Calculations on Ba4H4ICl3 (space group No. 99) with r2SCAN+rVV10 yield a mean Bader charge (Ba) of 1.50 e, a mean Bader charge (H) of -0.70 e, a mean Bader charge (I) of -0.73 e and a mean Bader charge (Cl) of -0.83 e.